r2SCAN ΔSCF on r2SCAN+rVV10 geometries run on hydroxylated α-Al2O3 (0001) facet with bridge-bonded OH at a surface concentration of 15.3/nm², Ru atom (in a molecule with no bond to the surface; bonded to 10 C) of intact adsorbed RuCp2, surface concentration Γ = 0.73 nm⁻² (remark: not checked against measurements; less sure for a transition metal in a compound) finished: core-level Ru 3d5/2 binding-energy shift (relative to Ru bonded to 10 C in gaseous RuCp2) = -0.83 eV, initial-state part of the Ru 3d5/2 shift (relative to Ru bonded to 10 C in gaseous RuCp2) = -0.10 eV, final-state (screening) part of the Ru 3d5/2 shift (relative to Ru bonded to 10 C in gaseous RuCp2) = -0.73 eV
HSE06 ΔSCF on r2SCAN+rVV10 geometries run on chlorinated rutile TiO2(110), with 2.6 terminal Cl and 2.6 bridging Cl per nm², Ru atom (bonded to 4 O) of intact adsorbed RuO4, coverage 0.87 per nm² (remark: not checked against measurements; less sure, as electrons probably drifted into a level that the hole pulls down; less sure for a transition metal in a compound) finished: Ru 3d5/2 CLS relative to Ru coordinated to 4 O in an isolated RuO4 molecule = -1.87 eV
PBEsol ΔSCF on r2SCAN+rVV10 geometries run on clean RuAl(110), surface Ru atom (bonded to H, 6 Al and 4 Ru; level with the adsorbate-free surface's top heavy atom) beside intact adsorbed (2,4-dimethylpentadienyl)(ethylcyclopentadienyl)ruthenium, surface concentration Γ = 1.00 nm⁻² (remark: its lab check passed, but had no case like this; partly dissociated, with a bond stretched by over 18%) finished: XPS chemical shift of Ru 3d5/2 from the substrate component = -0.18 eV
r2SCAN ΔSCF on r2SCAN+rVV10 geometries run on pristine Ta(110), Ru atom (in C14H17Ru; bonded to 7 C, and to 3 Ta of the surface) of reacted Ru(EtCp)2 (split into C14H17Ru (on Ta) and H (on Ta)), surface concentration Γ = 0.81 nm⁻² (remark: not checked against measurements; other products may be lower; less sure for a transition metal in a compound) finished: core-level Ru 3d5/2 binding-energy shift (relative to Ru bonded to 10 C in gaseous Ru(EtCp)2, after adding the adsorbate-free surface's work function) = -0.94 eV, initial-state part of the Ru 3d5/2 shift (relative to Ru bonded to 10 C in gaseous Ru(EtCp)2, after adding the adsorbate-free surface's work function) = 1.93 eV, final-state (screening) part of the Ru 3d5/2 shift (relative to Ru bonded to 10 C in gaseous Ru(EtCp)2, after adding the adsorbate-free surface's work function) = -2.87 eV
PBEsol ΔSCF on r2SCAN+rVV10 geometries run on pristine Co(0001), Ru atom (bonded to 7 C, and to Co of the surface) of intact adsorbed tricarbonyl(1,3-cyclohexadiene)ruthenium, surface concentration Γ = 1.19 nm⁻² (remark: not checked against measurements; less sure for a transition metal in a compound) finished: core-level Ru 3d5/2 binding-energy shift (relative to Ru bonded to 7 C in gaseous Ru(chd)(CO)3, after adding the adsorbate-free surface's work function) = -1.75 eV
HSE06 ΔSCF on r2SCAN+rVV10 geometries run on bare β-Si3N4(0001), Ru atom (bonded to 7 C, and to N and Si of the surface) of intact adsorbed Ru(EtCp)2, coverage 0.67 per nm² (remark: not checked against measurements; the surface is metastable, as it has a lower form; partly dissociated, with a bond stretched by over 18%; less sure for a transition metal in a compound) finished: core-level Ru 3d5/2 binding-energy shift (relative to Ru bonded to 10 C in gaseous Ru(EtCp)2) = 1.05 eV
HSE06 ΔSCF on r2SCAN+rVV10 geometries run on hydroxylated α-cristobalite SiO2(101) (single silanols, 4.9 OH/nm²), Ru atom (in C7H9O3Ru; bonded to 3 C, and to 2 O of the surface) of the adsorbed product of the step O-Ru(EtCp)* + O3 → O-Ru(EtCpO3)* (earlier: Ru(EtCp)(dmpd) binds at O-H and loses dmpd as Hdmpd; dmpd = 2,4-dimethylpentadienyl), surface concentration Γ = 0.61 nm⁻² (remark: not checked against measurements; the product may have lower forms; about the mean of a spin-split line; less sure for a transition metal in a compound) finished: core-level Ru 3d5/2 binding-energy shift (relative to Ru bonded to 10 C in gaseous Ru(EtCp)(dmpd)) = 1.38 eV